Calculated properties

compound & symmetry & case & theory & remark & result \\
\hline
Al$_2$In$_5$PAs$_6$ & Imm2, No. 44 & As$_\text{i}^{0}$ defect, supercell of 28 atoms & r²SCAN & doubtful: the moment doesn't fit the electron count, so bands are partly filled on this k-mesh & net spin magnetization integrated over the cell 0.833 Bohr magnetons; largest atomic spin magnetic moment 0.193 Bohr magnetons \\
Ga2Al2AsSb3 & P-4m2 & - & r2SCAN+D3(BJ)+SOC & - & theoretical largest E$_g$ near the Fermi energy 0.609 eV; theoretical occupied-unoccupied gap 0.609 eV \\
ZnAg$_2$Mg (110) surface & Fm$\bar{3}$m, No. 225 & film 9.0 angstroms in thickness & MACE-MPA-0 (machine-learned potential) & - & specific surface energy 0.78 J/m2 \\
CaBa$_2$TeO$_6$ & - & (110)-oriented slab, thickness ≈ 12 Å & HSE06 & - & theoretical E$_g$ 3.88 eV \\
Al$_2$Pt$_8$Rh (100) surface & C2/m, No. 12 & film 13.3 angstroms in thickness & HSE12s & - & work function Φ 4.90 eV \\
NiCo$_3$ (111) surface & Pm$\bar{3}$m, No. 221 & film 8.0 angstroms in thickness & GGA-PBEsol & - & magnetic moment per atom 1.43 Bohr magnetons per atom \\
In$_3$GaMg$_2$O$_8$ & R3m, No. 160 & - & MACE-MPA-0 (machine-learned potential) & - & polycrystalline shear modulus in the Voigt-Reuss-Hill approximation 61.11 GPa; modulus of elasticity (Hill average) 159.0 GPa; elastic stiffness c11 225.8 GPa; elastic stiffness c12 94.57 GPa; elastic stiffness c13 83.49 GPa; elastic stiffness c33 223.6 GPa \\
IrSnS4 & P2/m & sheet, 2 layers & HSE06+D3(BJ) & - & IP 6.26 eV \\